Computed values

crystal, space group, method, remark, energy relative to the composition-weighted average of V2W and Cr2W in their I4/mmm forms [meV/atom]
V3CrW2, Amm2, WC, doubtful: it includes the strain energy of another functional's geometry, -34.51